1. initially bare Ag(100), after adsorbing 9.0 F per nm², 1.33 nm² cell: r²SCAN+rVV10 broken backbonds per supercell 0
2. a rearranged form of amorphous SiO2 with free OH, after adsorbing 5.5 HF per nm², 1.45 nm² cell: r²SCAN+rVV10 (remark: a rebuilt layer, which a real surface needn't reach; one patch of a glass that a learned potential made) broken backbonds per supercell 10
3. initially bare Ir(100), after adsorbing 0.9 O per nm², 1.18 nm² cell: r²SCAN+rVV10 broken backbonds per supercell 0
4. initially bare rutile GeO2(110), after replacing 3.7 O per nm² by S, 1.07 nm² surface cell: r²SCAN+rVV10 (remark: a rebuilt layer, which a real surface needn't reach; sensitive to the slab's thickness) broken backbonds per supercell 2
5. initially clean β-Si$_{3}$N$_{4}$(10-10) with 2.3 N/nm² replaced by Cl (3 Cl per N), 1.32 nm² surface cell: r²SCAN+rVV10 (remark: a rebuilt layer, which a real surface needn't reach) broken backbonds per supercell 6